Simulation summary

## InGaZnO4 in a low-density amorphous state at 5.53 g/cm³, O atom (neighbours In at 2.06 Å (which has 6 O), In at 2.12 Å (5 O), In at 2.13 Å (6 O); 3.21 Å from the defect) at an O vacancy (charge +1; the missing O was bonded to 3 In and 1 Ga; nearest metals In at 1.7 Å, Ga at 2.0 Å, In at 2.5 Å, In at 2.5 Å and Zn at 3.3 Å)
HSE06 on r2SCAN geometries results
remark: a learned potential made the glass; this form is never the stable one in HSE06
net s spin on the atom (in its PAW sphere): 0.005 electrons
net p spin on the atom (in its PAW sphere): 0.049 electrons

## amorphous InGaZnO_x (In/Ga/Zn molar ratio 1/2/1), O atom (neighbours Ga at 1.81 Å (which has 3 O), In at 2.07 Å (5 O), Zn at 2.07 Å (4 O); 4.4 Å from the defect) at an O vacancy holding one H (charge 0; as H on metal; the missing O was bonded to 1 In, 1 Ga and 1 Zn; nearest metals Ga at 1.8 Å, In at 2.1 Å, Zn at 2.5 Å, Ga at 2.9 Å and Zn at 3.1 Å)
r2SCAN results
remark: a learned potential made the glass; it may ionize in a larger cell; this form is never the stable one in HSE06
net s spin on the atom (in its PAW sphere): 0.004 electrons
net p spin on the atom (in its PAW sphere): 0.049 electrons

## amorphous InGaZnO_x (In/Ga/Zn molar ratio 1/4/1), H atom (neighbours Ga at 1.74 Å (which has 4 O), Ga at 1.81 Å (4 O); nearest O at 2.44 and 2.44 Å) at an O vacancy holding one H (charge 0; as H on metal; the missing O was bonded to 3 Ga; nearest metals Ga at 1.8 Å, Ga at 2.0 Å, Ga at 2.3 Å, In at 2.9 Å and Zn at 3.1 Å)
LAK on r2SCAN geometries results
remark: a learned potential made the glass; the structure isn't a minimum in HSE06; this form is never the stable one in HSE06
net s spin on the atom (in its PAW sphere): 0.002 electrons

## amorphous InGaZnO_x (In/Ga/Zn molar ratio 2/1/1), Ga atom (neighbours O at 1.87, 1.92, 1.96 and 2.07 Å; nearest metal Zn at 2.94 Å; 1.86 Å from the defect) with the most spin in its sphere at an O vacancy (charge +1; the missing O was bonded to 1 In, 2 Ga and 1 Zn; nearest metals Ga at 1.8 Å, Ga at 1.9 Å, In at 2.2 Å, Zn at 2.2 Å and In at 3.7 Å)
HSE06 on r2SCAN geometries results
remark: a learned potential made the glass; this form is never the stable one in HSE06
net s spin on the atom (in its PAW sphere): 0.033 electrons
net p spin on the atom (in its PAW sphere): 0.048 electrons
net d spin on the atom (in its PAW sphere): 0.012 electrons

## amorphous In-Ga-Zn oxide (In:Ga:Zn = 1:1:2), O atom (neighbours Ga at 1.87 Å (which has 4 O), Zn at 1.94 Å (4 O), In at 2.07 Å (3 O); 3.43 Å from the defect) at an O vacancy (charge +1; the missing O was bonded to 1 In, 1 Ga and 2 Zn; nearest metals In at 1.6 Å, Zn at 2.3 Å, Zn at 2.5 Å, Ga at 2.7 Å and Zn at 3.5 Å)
LAK on r2SCAN geometries results
remark: a learned potential made the glass; this form is never the stable one in HSE06
net s spin on the atom (in its PAW sphere): 0.003 electrons
net p spin on the atom (in its PAW sphere): 0.061 electrons

## amorphous Ga-Zn oxide (Ga:Zn = 2:1), Ga atom (neighbours O at 1.82, 1.83, 1.83 and 1.85 Å; nearest metal Zn at 3.03 Å; 4.66 Å from the defect) at an O vacancy holding one H (charge 0; as H on metal; the missing O was bonded to 3 Ga; nearest metals Ga at 1.7 Å, Ga at 1.7 Å, Ga at 2.0 Å, Ga at 3.3 Å and Zn at 3.4 Å)
r2SCAN results
remark: a learned potential made the glass; this form is never the stable one in HSE06
net s spin on the atom (in its PAW sphere): 0.002 electrons
net p spin on the atom (in its PAW sphere): 0.002 electrons
net d spin on the atom (in its PAW sphere): 0.001 electrons